Calculated properties

DD-RSH-CAM run on ordered In₀.₁₂₅Ga₀.₈₇₅Te₀.₁₂₅Se₀.₈₇₅ [P3m1], Cl_Se center (site 3 of 7), 1 in 21 (remark: doubtful) finished: net spin magnetization integrated over the cell = 1 μ_B
HSE03 run on (112̄0)-oriented TaWN₂ surface [P3m1], 6.0 Å film (remark: doubtful: it includes the strain energy of another functional's geometry) finished: γ_surf = 1.10 J/m2
HSE06 run on Cd₄SnSe₅ [C2/m], Zn_Cd center (site 1 of 2), 1 in 12 finished: average DOS within approximately ±0.4 eV of the Fermi level = 0.079 states/eV per atom
PBEsol run on (010)-oriented Pb₃Zn₂S₅ surface [C2/m], 8.2 Å film finished: γ_surf = 0.23 J/m2